Computed values

## SbVS₄ [C2/m, monoclinic], nanosheet, 2 monolayers
r2SCAN+rVV10 results
work function: 6.21 eV

## Ir₃Se₂Te₄ (100) [C2/m, monoclinic], 9.7 Å slab
BLYP results
work function: 4.33 eV

## TaRh₂ (001) [Pnma, orthorhombic], 4.1 Å slab
HSE results
work function: 4.29 eV

## Ca2Ni2Ge [C2/c], (100) surface, 8.9 Å film
HSE results
work function: 2.79 eV